Simulation summary

When WMoS2Te2 [P-6m2] (-4.5% uniaxial strain along [1-100]) is calculated with DFT (LDA), the atomic volume is 19.6 Å³ per atom.